DFT results

Task: estimate the HSE06 on r²SCAN geometries result for an O atom (bonded to 2 In and 1 Ga at 1.86 to 2.12 Å) in In-Ga-O in the amorphous phase (In:Ga at. ratio 2:1) (quenched sample no. 7, free of defects) (remark: such values missed their lab check; a learned potential made the glass).
Answer: quadrupole coupling C_Q of ¹⁷O 4.42 MHz

Q: What does HSE06 on r²SCAN geometries give for an O atom (bonded to 2 Ga and 1 Zn; 2.44 Å from the defect) at an O vacancy (charge 0; the missing O was bonded to 3 Ga; nearest metals Ga at 1.6 Å, Ga at 2.5 Å, Zn at 2.6 Å, Ga at 2.6 Å and Ga at 3.3 Å) in In-Ga-Zn oxide (amorphous, 1:3:2 metal atomic ratio) (remark: such values missed their lab check; a learned potential made the glass)?
A: The quadrupole coupling C_Q of ¹⁷O is 5.10 MHz.

Task: estimate the r2SCAN result for an O atom (bonded to 1 In and 2 Ga; 3.94 Å from the defect) at an O vacancy holding one H (charge -1; as H on metal; the missing O was bonded to 1 In, 1 Ga and 1 Zn; nearest metals Zn at 1.7 Å, Ga at 1.9 Å, In at 2.6 Å, Ga at 3.0 Å and Ga at 3.4 Å) in In-Ga-Zn oxide (amorphous, 1:2:1 metal atomic ratio) (remark: such values missed their lab check; a learned potential made the glass; it may ionize in a larger cell; metals trap two of the electrons, and in HSE06 such forms are almost never as stable as charge +1).
Answer: quadrupole coupling C_Q of ¹⁷O 5.44 MHz and field-gradient asymmetry η 0.48

Q: What does r2SCAN give for an O atom (bonded to 2 Ga and 1 Zn at 1.87 to 1.96 Å) in amorphous Ga-Zn oxide (Ga:Zn = 5:1) (defect-free, quenched sample 5) (remark: such values missed their lab check; a learned potential made the glass; the sign means little, as η is near 1)?
A: The quadrupole coupling C_Q of ¹⁷O is -3.73 MHz and the field-gradient asymmetry η is 0.94.

Task: estimate the HSE06 on r²SCAN geometries result for an O atom (bonded to 4 Zn; 2.20 Å from the defect) at interstitial H (charge +1; as a hydroxyl; nearest metals Zn at 2.3 Å, Zn at 2.5 Å, Zn at 2.5 Å, Zn at 2.6 Å and Zn at 2.7 Å) in amorphous Ga-Zn oxide (Ga:Zn = 1:5) (remark: such values missed their lab check; a learned potential made the glass).
Answer: quadrupole coupling C_Q of ¹⁷O -1.70 MHz

Task: estimate the HSE06 on r²SCAN geometries result for an O atom (bonded to 3 In at 2.05 to 2.17 Å) in amorphous In-Ga-Zn oxide (In:Ga:Zn = 2:3:1) (defect-free, quenched sample 8) (remark: such values missed their lab check; a learned potential made the glass).
Answer: quadrupole coupling C_Q of ¹⁷O 6.02 MHz

Q: What does LAK on r²SCAN geometries give for an O atom (bonded to 1 In and 2 Ga; 2.45 Å from the defect) at an O vacancy (charge +2; the missing O was bonded to 1 In and 2 Ga; nearest metals Ga at 2.1 Å, Ga at 2.3 Å, In at 2.4 Å, Ga at 3.1 Å and Ga at 3.2 Å) in In-Ga-O in the amorphous phase (In:Ga at. ratio 1:5) (remark: such values missed their lab check; a learned potential made the glass; includes a lasting rearrangement of the glass)?
A: The quadrupole coupling C_Q of ¹⁷O is 5.81 MHz.

Task: estimate the HSE06 on r²SCAN geometries result for an O atom (bonded to 2 In and 1 Ga; to 3 In and 1 Ga without the defect; 3.72 Å from the defect) at interstitial H (charge +1; as a hydroxyl; nearest metals In at 2.5 Å, In at 2.6 Å, In at 2.7 Å, Ga at 2.8 Å and Ga at 2.8 Å) in amorphous In-Ga oxide (In:Ga = 1:1) (remark: such values missed their lab check; a learned potential made the glass; includes a lasting rearrangement of the glass).
Answer: quadrupole coupling C_Q of ¹⁷O 3.06 MHz